First-principles data

IrTe2 in Pnma | r2SCAN | second-highest principal plasma energy divided by the highest 0.65 | α_sol (flat surface) 51 % | −ε1/ε2 at 1550 nm 0.00 | 1550 nm reflectivity 45 % | ΔR between polarizations at 1550 nm 22 points
SnGeSe2 in Cm, temperature: 900, bands: hse06, carriers: holes, doping: 19 | strained cells' levels (r2SCAN, without spin-orbit coupling) | DP constant for holes 3.4 eV